C8H6N2O2Se4 [P-1], -0.8% biaxial strain in the (100) plane by rev-vdW-DF2 → theoretical min. direct gap 0.709 eV
tin(II) oxalate [C2/c] by RS-DDH → theoretical min. direct gap 4.671 eV
LaSH [P-6m2] by evGW0@r²SCAN → theoretical min. direct gap 4.301 eV
Ag4Ge2S4TeSe [Cm], -1% biaxial strain in the (001) plane by GW (G₀W₀@r²SCAN) → theoretical min. direct gap 1.323 eV
dichlorodifluoromethane [Fdd2] by DD-r²SCANH → theoretical min. direct gap 10.24 eV
Ag6AsPS6 [R3], at 1.5 GPa by PBEsol → theoretical min. direct gap 1.310 eV
LaSeBr [Pnma] by MVS → theoretical min. direct gap 2.087 eV
K4SnPb3Br12 [I4/m] by HSE06 → theoretical min. direct gap 2.235 eV